Calculated properties

r2SCAN+rVV10 gives the (Ge)(O)(Si)Si dangling-bond center, with the DB on the central Si, near the SiO2/Si0.5Ge0.5(001) interface (Si0.5Ge0.5 coherently strained to Si) (0.7 Å into the Si0.5Ge0.5 from interface 2, total charge 0, reaction: Si• + HF → Si-F + H) (remark: one path at one site in one model; the released atom ends up bonded, not free; an end point may not be fully relaxed; the path dips below its start; not checked against measurements) an E_IS − E(DB⁰) − E(HF, gas) of 0.13 eV.